Computed values

r2SCAN gives Ag at the Σ5 (310)[001] symmetric tilt boundary in body-centred cubic W (substitutional solute on the W site, 1.26 atoms nm⁻²) a shortest Ag-W distance of 2.59 Å, a Bader charge of the Ag solute of -0.56 e and an expansion normal to the boundary, relative to the clean one of 0.02 Å.